Relaxed structures from a DFT study of interstitial O near the interface of SiO2 on 4H-SiC(1-100)

They can include metastable forms and reference structures, such as a clean host or a free molecule. Learned potentials proposed many of the starting structures, and made any amorphous part.

A periodic cell (C80H4O70Si112, charge -1, net moment 1 μB), relaxed in r2SCAN:
266
Lattice="12.3112 0 0 0 10.0772 0 -0.1149 0.7693 25.09" pbc="T T T"
C 4.621 7.167 0.141
Si 4.468 5.261 0.176
C 7.774 6.934 0.191
C 1.519 7.156 0.238
H 3.054 10.011 0.178
Si 1.487 5.266 0.34
Si 10.837 5.127 0.41
C 10.778 7 0.357
Si 9.092 2.812 0.99
C 5.99 4.569 1.031
Si 6.096 2.677 1.102
Si 3.028 2.754 1.131
Si 3.079 7.748 1.125
Si 6.188 7.718 1.056
C 6.199 9.61 1.15
Si 12.285 2.602 1.179
C 0.057 4.505 1.22
C 3.024 4.65 1.199
Si 9.228 7.649 1.213
Si 12.303 7.744 1.175
C 9.212 9.549 1.195
C 3.066 9.61 1.201
C 12.266 9.609 1.207
C 9.524 4.508 1.455
Si 1.52 0.175 2.049
Si 4.622 0.179 2.013
C 1.545 2.061 2.045
C 4.563 2.076 1.999
C 7.647 2.081 2.005
Si 7.701 0.176 2.062
Si 10.738 0.178 2.094
C 10.751 2.051 2.077
Si 6.134 5.205 2.847
C -0.006 7.084 2.946
C 3.077 7.121 2.919
C 6.17 7.101 2.862
Si -0.002 5.178 2.979
Si 3.063 5.231 2.956
C 9.236 7.098 2.998
Si 9.244 5.221 3.052
Si 1.532 2.688 3.823
Si 4.595 2.694 3.787
Si 7.687 2.692 3.778
Si 10.763 2.681 3.812
C 4.612 4.586 3.803
C 7.657 4.582 3.814
Si 1.533 7.732 3.822
Si 4.626 7.737 3.782
Si 7.686 7.735 3.815
C 1.525 9.618 3.832
C 4.62 9.625 3.804
C 7.689 9.622 3.84
C 1.542 4.58 3.869
C 10.792 4.573 3.913
Si 10.776 7.729 3.851
C 10.763 9.608 3.865
Si -0.009 0.178 4.724
Si 3.072 0.172 4.696
Si 6.149 0.181 4.697
Si 9.226 0.176 4.726
C -0.005 2.069 4.728
C 3.07 2.067 4.706
C 6.143 2.072 4.676
C 9.218 2.07 4.713
Si 1.53 5.214 5.632
Si 4.611 5.214 5.579
Si 7.67 5.215 5.59
Si 10.779 5.213 5.647
C 1.531 7.11 5.616
C 4.617 7.112 5.577
C 7.685 7.111 5.599
C 10.773 7.107 5.633
Si 6.147 2.695 6.446
Si -0.013 2.698 6.49
Si 3.065 2.696 6.472
Si 9.225 2.699 6.481
C -0.007 4.587 6.541
C 3.078 4.587 6.508
C 6.136 4.583 6.477
C 9.22 4.59 6.5
Si -0.009 7.737 6.512
Si 3.078 7.733 6.482
Si 6.151 7.739 6.473
Si 9.227 7.737 6.493
C -0.009 9.623 6.508
C 3.068 9.622 6.484
C 6.15 9.626 6.48
C 9.23 9.626 6.506
C 4.612 2.071 7.331
C 1.521 2.073 7.37
C 7.681 2.075 7.358
C 10.766 2.083 7.402
Si 1.528 10.256 7.376
Si 4.61 10.254 7.352
Si 7.689 10.259 7.368
Si 10.768 10.261 7.393
Si 6.138 5.219 8.239
Si -0.025 5.221 8.304
Si 3.074 5.217 8.288
Si 9.221 5.224 8.271
C -0.018 7.115 8.305
C 3.078 7.112 8.278
C 6.159 7.113 8.251
C 9.226 7.118 8.278
Si 1.507 2.695 9.133
Si 4.613 2.701 9.081
Si 7.678 2.705 9.122
C 7.669 4.593 9.112
Si 4.637 7.729 9.145
C 4.614 9.613 9.126
C 7.694 9.631 9.149
Si 10.765 2.711 9.186
C 1.513 4.585 9.171
C 4.626 4.59 9.181
C 10.742 4.603 9.226
Si 1.532 7.741 9.161
Si 7.69 7.746 9.154
Si 10.746 7.746 9.188
C 1.52 9.627 9.162
C 10.77 9.636 9.179
C 3.073 2.046 9.923
C 6.126 2.069 9.97
C 9.21 2.079 10.03
Si 3.079 10.226 10.009
Si 6.144 10.262 9.997
Si 9.23 10.273 10.046
C 0.001 2.097 10.113
Si -0.01 10.269 10.08
Si 1.501 5.236 10.929
Si 7.659 5.235 10.855
C 1.534 7.127 10.945
C 4.677 7.114 10.937
C 7.693 7.134 10.945
Si 4.662 5.22 10.989
Si 10.73 5.258 11.028
C 10.725 7.151 11.004
Si 3.053 2.702 11.617
Si 6.081 2.678 11.72
Si 9.221 2.69 11.799
C 3.05 4.589 11.76
C 9.132 4.566 11.791
Si 3.124 7.699 11.784
Si -0.017 7.764 11.817
Si 6.185 7.802 11.834
C 3.088 9.57 11.798
C 6.15 9.677 11.769
C 9.232 9.696 11.84
Si -0.002 2.758 11.926
C 6.219 4.551 11.873
C -0.031 4.652 11.937
Si 9.188 7.818 11.88
C -0.01 9.628 11.878
C 1.624 2.055 12.646
C 4.53 2.092 12.605
C 7.617 2.12 12.641
C 10.748 2.092 12.717
Si 1.575 10.229 12.671
Si 4.603 10.278 12.659
Si 7.661 10.332 12.674
Si 10.773 10.297 12.783
O 8.705 4.944 13.166
O 3.295 6.928 13.242
O -0.06 7.108 13.324
Si 7.161 4.449 13.539
Si 2.999 5.338 13.462
O 6.389 7.495 13.466
O 8.982 7.566 13.516
Si 0.09 5.508 13.621
H 10.681 2.478 13.744
O 7.32 2.835 13.899
O 2.131 2.518 13.954
Si 3.773 2.777 14.135
H 4.635 9.821 14.065
O 1.571 5.25 14.208
O 1.702 9.728 14.202
O 7.619 9.726 14.192
O 4.011 4.406 14.341
Si 7.66 8.096 14.336
O 10.828 9.842 14.359
O 11.38 5.084 14.799
O 6.651 5.12 14.887
O 4.197 2.098 15.514
Si 1.745 9.033 15.65
O 2.784 7.784 15.723
O 7.64 7.826 15.93
Si 11.18 9.439 15.89
O 0.228 8.549 15.971
Si 11.293 4.708 16.37
Si 6.082 5.197 16.396
O 5.051 6.452 16.442
O 10.961 3.126 16.486
O 9.945 8.699 16.584
O 2.263 10.162 16.703
O 11.49 0.648 16.798
Si 3.96 7.564 16.828
Si 4.161 2.874 16.937
O 5.442 3.832 16.985
O 10.073 5.505 17.048
O 2.903 3.877 17.102
O 0.403 4.957 17.148
O 4.586 9.065 17.119
Si 8.493 8.398 17.225
O 7.372 5.328 17.312
Si 11.641 2.058 17.498
O 0.879 2.452 17.742
Si 3.535 10.194 17.716
Si 1.482 3.953 17.855
O 7.771 9.708 17.905
O 4.133 1.608 17.957
Si 8.774 5.598 18.015
O 3.191 7.128 18.19
O 8.672 7.207 18.339
O 10.96 2.14 18.951
O 8.902 4.439 19.154
O 3.048 9.632 19.155
O 1.751 4.36 19.391
Si 7.966 10.294 19.445
Si 3.235 8.057 19.525
O 9.519 9.839 19.641
O 7.839 1.875 19.7
O 4.725 7.88 20.094
Si 8.481 3.326 20.296
O 2.001 7.609 20.429
O 11.632 8.194 20.364
O 6.9 9.462 20.383
Si 11.178 2.186 20.561
Si 10.585 9.388 20.772
Si 1.129 4.354 20.888
O 6.955 6.809 20.915
O 0.11 3.105 21.012
Si 6.059 8.164 20.954
O 11.422 0.671 21.095
O 9.803 2.843 21.107
O 0.314 5.755 21.067
Si 0.545 7.363 21.078
O 7.613 4.251 21.345
O 9.583 8.892 21.925
O 2.356 4.131 21.95
Si 7.558 5.756 22.012
O 9.036 6.362 22.429
O 5.513 8.337 22.457
O 0.613 7.91 22.578
Si 9.314 7.833 23.09
O 2.968 8.903 23.084
O 6.666 5.879 23.361
Si 2.67 4.482 23.504
Si 1.444 8.767 23.65
Si 4.509 8.886 23.587
O 0.851 10.293 23.704
O 5.005 10.446 23.719
O 3.99 5.422 23.755
O 7.691 0.904 23.876
O 1.384 5.386 23.927
O 10.566 10.728 23.881
O 10.639 7.996 24.008
O 8.009 8.307 23.963
H 10.666 5.411 24.11
Si 6.201 1.081 24.549
Si 12.021 0.987 24.574
Si 9.155 1.058 24.612
O 2.831 3.236 24.571
O 5.904 2.675 24.729
O -0.063 2.605 24.774
O 9.417 2.614 24.832
O 8.092 4.502 24.83
Si 7.207 5.834 24.929

A periodic cell (C80H4O70Si112, charge -1, net moment 1 μB), relaxed in r2SCAN:
266
Lattice="12.3112 0 0 0 10.0772 0 -0.1149 0.7693 25.09" pbc="T T T"
Si 7.559 4.74 0.057
Si 4.511 5.264 0.194
C 1.516 7.175 0.243
C 4.614 7.161 0.153
C 7.812 7.253 0.194
H 3.063 10.027 0.174
Si 1.482 5.282 0.328
Si 10.773 5.149 0.36
C 10.786 7.033 0.376
Si 6.205 2.673 0.98
Si 9.072 2.721 1.064
Si 3.052 2.765 1.134
C 6.009 4.615 1.079
C 9.188 4.612 1.131
Si 6.159 7.731 1.068
Si 3.079 7.762 1.129
Si 12.287 2.631 1.166
C 0.001 4.528 1.182
C 3.024 4.664 1.193
Si 0.002 7.768 1.186
Si 9.284 7.763 1.232
C 3.072 9.627 1.198
C 6.191 9.603 1.172
C 9.241 9.635 1.204
C 12.267 9.639 1.207
Si 1.527 0.198 2.045
Si 4.624 0.221 2.014
C 1.54 2.085 2.039
C 4.59 2.109 1.995
Si 7.692 0.161 2.092
Si 10.75 0.224 2.104
C 7.646 2.018 2.092
C 10.736 2.107 2.075
Si 3.056 5.244 2.95
Si 6.112 5.209 2.864
Si 9.193 5.216 2.905
C -0.01 7.1 2.945
C 3.07 7.136 2.92
C 6.163 7.106 2.869
Si 12.291 5.194 2.951
C 9.225 7.11 2.969
Si 1.526 2.703 3.816
Si 4.595 2.704 3.772
Si 7.668 2.682 3.808
Si 10.747 2.705 3.816
C 1.521 4.595 3.85
C 4.593 4.598 3.813
C 7.655 4.581 3.789
C 10.736 4.595 3.824
Si 1.529 7.748 3.822
Si 7.677 7.731 3.817
Si 10.766 7.739 3.841
Si 4.62 7.754 3.783
C 1.52 9.634 3.828
C 4.612 9.64 3.806
C 7.686 9.606 3.858
C 10.758 9.625 3.861
Si -0.014 0.191 4.722
Si 3.067 0.188 4.695
Si 6.141 0.185 4.702
Si 9.219 0.182 4.731
C -0.018 2.086 4.719
C 3.062 2.082 4.702
C 6.127 2.077 4.696
C 9.214 2.077 4.726
Si 1.514 5.225 5.616
Si 4.597 5.223 5.579
Si 7.668 5.214 5.572
Si 10.745 5.224 5.593
C 1.522 7.12 5.612
C 4.608 7.122 5.578
C 7.678 7.108 5.596
C 10.759 7.117 5.618
Si -0.026 2.707 6.482
Si 3.054 2.704 6.466
Si 6.134 2.701 6.452
Si 9.218 2.704 6.487
C 3.061 4.596 6.502
C 6.129 4.589 6.467
C 9.212 4.593 6.486
C 12.276 4.598 6.505
Si -0.02 7.745 6.503
Si 3.069 7.743 6.48
Si 6.144 7.742 6.471
Si 9.216 7.742 6.489
C -0.019 9.632 6.504
C 3.058 9.632 6.484
C 6.142 9.63 6.485
C 9.223 9.63 6.509
C 4.598 2.078 7.333
C 1.507 2.082 7.364
C 7.672 2.08 7.36
C 10.759 2.089 7.404
Si 1.518 10.265 7.373
Si 4.6 10.26 7.352
Si 7.68 10.263 7.37
Si 10.759 10.267 7.394
Si 6.13 5.224 8.231
C 6.151 7.117 8.249
Si 3.06 5.224 8.281
Si 9.213 5.228 8.26
Si 12.268 5.227 8.282
C -0.031 7.121 8.295
C 3.068 7.119 8.275
C 9.217 7.122 8.274
Si 1.495 2.7 9.127
Si 4.601 2.706 9.08
Si 7.67 2.708 9.122
C 7.661 4.596 9.105
Si 4.628 7.734 9.142
C 4.604 9.618 9.127
Si 10.757 2.716 9.186
C 1.495 4.591 9.157
C 4.615 4.595 9.173
C 10.732 4.608 9.217
Si 1.52 7.746 9.155
Si 7.681 7.749 9.152
Si 10.736 7.751 9.185
C 1.509 9.632 9.16
C 7.686 9.635 9.15
C 10.762 9.64 9.18
C 3.06 2.05 9.92
C 6.115 2.073 9.967
C 9.201 2.083 10.03
Si 3.067 10.23 10.008
Si 6.134 10.266 9.997
Si 9.221 10.276 10.047
C -0.009 2.101 10.114
Si -0.019 10.274 10.082
Si 7.651 5.238 10.848
Si 1.487 5.239 10.919
C 1.523 7.13 10.939
C 4.668 7.117 10.935
C 7.684 7.136 10.944
Si 4.652 5.223 10.982
Si 10.721 5.262 11.021
C 10.715 7.154 11.001
Si 3.041 2.704 11.613
Si 6.072 2.68 11.716
Si 9.212 2.691 11.798
C 3.037 4.591 11.751
C 9.124 4.567 11.784
Si 3.114 7.701 11.779
Si -0.026 7.768 11.813
Si 6.177 7.805 11.834
C 3.078 9.572 11.798
C 6.141 9.679 11.769
C 9.223 9.698 11.843
Si -0.012 2.76 11.927
C 6.21 4.554 11.866
C -0.043 4.655 11.934
Si 9.179 7.82 11.88
C -0.019 9.631 11.882
C 1.615 2.056 12.649
C 4.519 2.094 12.599
C 7.607 2.122 12.639
C 10.738 2.093 12.72
Si 1.567 10.229 12.678
Si 4.594 10.28 12.657
Si 7.652 10.334 12.676
Si 10.763 10.298 12.789
O 8.698 4.949 13.159
O 3.284 6.929 13.237
O 12.244 7.112 13.32
Si 7.153 4.453 13.53
Si 2.989 5.338 13.454
O 6.383 7.499 13.468
O 8.975 7.569 13.518
Si 0.081 5.512 13.618
H 10.671 2.482 13.746
O 7.311 2.84 13.895
O 2.123 2.52 13.955
Si 3.766 2.778 14.129
H 4.626 9.826 14.063
O 1.562 5.25 14.202
O 1.701 9.729 14.212
O 7.611 9.728 14.195
O 4.003 4.407 14.333
Si 7.654 8.098 14.34
O 10.817 9.838 14.366
O 11.377 5.101 14.806
O 6.644 5.126 14.877
O 4.196 2.09 15.502
O 2.781 7.767 15.722
Si 1.742 9.019 15.654
O 7.64 7.826 15.936
Si 11.176 9.43 15.895
O 0.222 8.534 15.968
Si 11.311 4.703 16.372
Si 6.09 5.183 16.391
O 10.995 3.116 16.466
O 5.054 6.433 16.454
O 9.941 8.701 16.605
O 2.261 10.132 16.725
O 11.507 0.638 16.799
Si 3.96 7.548 16.825
Si 4.174 2.86 16.927
O 5.461 3.81 16.974
O 2.926 3.876 17.093
O 0.423 4.952 17.146
O 10.094 5.477 17.081
O 4.594 9.047 17.106
Si 8.49 8.38 17.242
O 7.39 5.303 17.295
Si 11.672 2.054 17.483
O 0.909 2.447 17.733
Si 3.551 10.175 17.718
Si 1.508 3.951 17.849
O 4.143 1.593 17.946
Si 8.778 5.566 18.026
O 7.757 9.672 17.95
O 3.19 7.121 18.191
O 8.668 7.177 18.348
O 10.994 2.153 18.937
O 8.883 4.401 19.165
O 3.103 9.616 19.173
O 1.79 4.362 19.383
Si 3.27 8.036 19.533
Si 7.981 10.246 19.492
O 9.55 9.818 19.633
O 7.86 1.83 19.77
O 4.774 7.822 20.068
Si 8.527 3.288 20.33
O 11.646 8.172 20.367
O 6.946 9.379 20.447
Si 11.244 2.179 20.543
O 2.034 7.612 20.451
Si 10.628 9.394 20.761
Si 1.18 4.356 20.885
O 0.172 3.096 21.003
O 6.971 6.718 21.007
Si 6.077 8.076 20.985
O 11.498 0.66 21.052
O 9.87 2.817 21.109
O 0.35 5.748 21.065
Si 0.57 7.356 21.085
O 7.736 4.224 21.433
O 2.408 4.153 21.948
O 9.619 8.99 21.95
Si 7.717 5.736 22.077
O 9.182 6.451 22.344
O 5.475 8.169 22.473
O 0.601 7.914 22.582
Si 9.365 7.897 23.079
O 2.963 8.878 23.082
Si 2.718 4.503 23.508
O 7.072 5.827 23.559
Si 4.504 8.807 23.584
Si 1.44 8.771 23.653
O 0.853 10.301 23.701
O 5.076 10.328 23.655
O 4.069 5.409 23.764
O 7.695 0.976 23.931
O 1.439 5.434 23.904
O 7.983 8.272 23.939
O 10.573 10.778 23.871
H 10.718 5.506 24.036
O 10.642 8.094 24.039
Si 6.16 1.037 24.556
Si 12.033 1.011 24.57
Si 9.18 1.148 24.614
O 2.813 3.258 24.572
O 5.592 2.527 24.743
O -0.043 2.626 24.769
O 9.524 2.701 24.821
O 7.518 3.873 24.99

A periodic cell (C80H4O70Si112), relaxed in r2SCAN:
266
Lattice="12.3112 0 0 0 10.0772 0 -0.1149 0.7693 25.09" pbc="T T T"
Si 7.545 4.601 0.012
C 4.622 7.157 0.15
Si 4.511 5.256 0.185
C 1.525 7.176 0.24
C 7.848 7.454 0.176
H 3.071 10.03 0.171
Si 10.779 5.148 0.346
Si 1.488 5.284 0.324
C 10.798 7.037 0.381
Si 6.187 2.639 0.992
Si 9.098 2.705 1.082
Si 3.051 2.767 1.129
C 6.024 4.609 1.06
C 9.166 4.623 1.09
Si 6.121 7.744 1.099
Si 3.08 7.763 1.133
Si 12.299 2.637 1.161
C 0.001 4.533 1.176
C 3.03 4.665 1.192
Si 0.024 7.774 1.19
C 3.079 9.628 1.195
C 6.208 9.609 1.17
C 12.276 9.644 1.204
C 9.249 9.659 1.202
Si 9.349 7.798 1.27
Si 1.535 0.202 2.049
Si 4.618 0.22 2.024
C 1.544 2.088 2.04
C 4.59 2.108 2.001
Si 7.699 0.17 2.106
Si 10.772 0.232 2.114
C 7.651 2.025 2.096
C 10.741 2.117 2.076
Si 6.118 5.205 2.862
Si 9.187 5.218 2.894
C -0.007 7.104 2.943
C 3.074 7.138 2.919
C 6.165 7.106 2.871
Si 3.058 5.245 2.951
Si 12.294 5.198 2.951
C 9.226 7.115 2.969
Si 1.529 2.707 3.82
Si 4.596 2.707 3.783
Si 7.671 2.685 3.82
Si 10.751 2.711 3.826
C 1.522 4.599 3.846
C 4.599 4.6 3.807
C 7.658 4.585 3.783
C 10.733 4.601 3.812
Si 7.678 7.737 3.829
Si 1.534 7.751 3.828
Si 4.616 7.756 3.794
C 1.524 9.638 3.827
C 4.616 9.641 3.806
Si 10.776 7.743 3.852
C 7.691 9.61 3.86
C 10.763 9.63 3.861
Si -0.008 0.195 4.729
Si 3.07 0.191 4.703
Si 6.143 0.189 4.712
Si 9.224 0.186 4.74
C -0.016 2.09 4.717
C 3.064 2.085 4.702
C 6.13 2.08 4.697
C 9.218 2.081 4.726
Si 1.516 5.228 5.619
Si 4.6 5.225 5.582
Si 7.67 5.218 5.577
Si 10.745 5.228 5.594
C 1.524 7.124 5.611
C 4.61 7.124 5.578
C 7.68 7.111 5.595
C 10.761 7.12 5.617
Si -0.024 2.711 6.487
Si 3.056 2.708 6.472
Si 6.136 2.704 6.46
Si 9.221 2.707 6.495
C 3.063 4.599 6.498
C 6.132 4.592 6.465
C 9.213 4.597 6.483
C 12.276 4.601 6.5
Si -0.017 7.748 6.508
Si 3.07 7.746 6.486
Si 6.145 7.745 6.478
Si 9.218 7.745 6.495
C -0.016 9.635 6.504
C 3.061 9.634 6.484
C 6.145 9.632 6.485
C 9.226 9.633 6.509
C 4.6 2.08 7.333
C 1.509 2.085 7.363
C 7.675 2.083 7.361
C 10.761 2.092 7.404
Si 1.52 10.268 7.379
Si 4.602 10.263 7.359
Si 7.683 10.267 7.376
Si 10.762 10.271 7.4
Si 6.131 5.226 8.235
C 6.152 7.119 8.249
Si 3.062 5.226 8.284
Si 9.214 5.231 8.264
Si 12.268 5.23 8.284
C -0.029 7.124 8.294
C 3.07 7.121 8.274
C 9.219 7.125 8.273
Si 1.496 2.703 9.132
Si 4.602 2.709 9.085
Si 7.671 2.711 9.128
C 7.663 4.599 9.104
Si 4.629 7.736 9.146
C 4.605 9.62 9.127
Si 10.759 2.719 9.191
C 1.496 4.593 9.154
C 4.616 4.598 9.171
C 10.733 4.611 9.216
Si 1.522 7.748 9.158
Si 7.683 7.752 9.156
Si 10.738 7.754 9.188
C 1.51 9.635 9.161
C 7.688 9.638 9.151
C 10.763 9.642 9.18
C 3.061 2.053 9.92
C 6.117 2.075 9.968
C 9.203 2.086 10.031
Si 3.069 10.232 10.013
Si 6.136 10.269 10.001
C -0.007 2.104 10.114
Si -0.017 10.277 10.086
Si 9.223 10.279 10.052
Si 1.488 5.241 10.922
Si 7.651 5.24 10.851
C 1.524 7.132 10.938
C 4.669 7.119 10.934
C 7.686 7.139 10.943
Si 4.653 5.225 10.985
Si 10.722 5.264 11.024
C 10.716 7.157 11
Si 3.042 2.706 11.617
Si 6.072 2.682 11.721
Si 9.213 2.694 11.803
C 3.038 4.594 11.751
C 9.124 4.57 11.785
Si 3.115 7.703 11.781
Si -0.025 7.771 11.815
Si 6.177 7.807 11.834
C 3.079 9.574 11.799
C 6.142 9.681 11.77
C 9.224 9.7 11.843
Si -0.011 2.762 11.93
C 6.21 4.556 11.865
C -0.042 4.657 11.933
Si 9.18 7.823 11.881
C -0.018 9.633 11.882
C 1.615 2.058 12.65
C 4.52 2.096 12.601
C 7.608 2.124 12.641
C 10.74 2.095 12.722
Si 1.568 10.232 12.681
Si 4.595 10.282 12.66
Si 7.652 10.336 12.68
Si 10.764 10.3 12.791
O 8.697 4.952 13.159
O 3.285 6.93 13.237
O 12.245 7.114 13.32
Si 7.153 4.456 13.532
Si 2.99 5.34 13.457
O 6.382 7.497 13.465
O 8.976 7.568 13.516
Si 0.081 5.515 13.619
H 10.672 2.483 13.748
O 7.31 2.843 13.896
O 2.123 2.523 13.955
Si 3.766 2.779 14.133
H 4.627 9.825 14.065
O 1.562 5.252 14.203
O 1.701 9.729 14.213
O 7.611 9.726 14.196
O 4.003 4.408 14.335
Si 7.653 8.095 14.337
O 10.815 9.838 14.366
O 11.373 5.101 14.802
O 6.639 5.129 14.877
O 4.192 2.088 15.505
O 2.779 7.766 15.722
Si 1.74 9.017 15.654
O 7.637 7.818 15.932
Si 11.175 9.428 15.894
O 0.22 8.533 15.969
Si 11.31 4.703 16.368
Si 6.085 5.18 16.391
O 10.992 3.117 16.465
O 5.049 6.429 16.464
O 9.938 8.701 16.607
O 2.259 10.131 16.727
O 11.504 0.635 16.802
Si 3.954 7.544 16.828
Si 4.173 2.856 16.93
O 5.461 3.806 16.976
O 2.927 3.874 17.1
O 0.423 4.953 17.141
O 10.094 5.478 17.082
O 4.59 9.041 17.118
Si 8.486 8.375 17.234
O 7.388 5.299 17.294
Si 11.669 2.053 17.479
O 0.904 2.449 17.74
Si 3.547 10.174 17.719
Si 1.505 3.953 17.845
O 7.747 9.667 17.942
O 4.143 1.59 17.95
Si 8.776 5.567 18.017
O 3.175 7.118 18.193
O 8.663 7.177 18.348
O 10.986 2.149 18.936
O 8.879 4.405 19.167
O 3.094 9.618 19.177
O 1.775 4.37 19.382
Si 3.248 8.037 19.528
Si 7.963 10.244 19.476
O 9.53 9.815 19.637
O 7.847 1.827 19.761
O 4.745 7.813 20.088
Si 8.523 3.278 20.311
O 11.609 8.161 20.399
O 6.931 9.374 20.44
Si 11.237 2.181 20.537
O 2.008 7.623 20.451
Si 10.611 9.404 20.758
Si 1.17 4.354 20.88
O 0.161 3.096 21.01
O 6.965 6.714 21.001
Si 6.063 8.073 20.97
O 11.485 0.66 21.057
O 9.858 2.809 21.107
O 0.337 5.745 21.081
Si 0.554 7.352 21.091
O 7.732 4.213 21.429
O 2.402 4.15 21.944
O 9.587 9.017 21.963
Si 7.703 5.72 22.051
O 9.163 6.457 22.353
O 5.498 8.156 22.48
O 0.587 7.912 22.594
Si 9.396 7.89 23.053
O 2.97 8.863 23.075
Si 2.716 4.502 23.497
O 7.083 5.807 23.555
Si 1.446 8.769 23.646
Si 4.509 8.796 23.572
O 5.09 10.313 23.648
O 0.866 10.302 23.7
O 4.071 5.409 23.757
O 7.708 0.961 23.934
O 1.443 5.438 23.902
O 10.584 10.787 23.868
H 10.735 5.536 24.013
O 7.935 8.208 23.982
O 10.613 8.134 24.057
Si 6.16 1.034 24.546
Si 12.05 1.018 24.565
Si 9.197 1.171 24.603
O 2.814 3.262 24.57
O 5.556 2.505 24.75
O -0.033 2.632 24.766
O 9.551 2.719 24.82
O 7.501 3.771 24.951
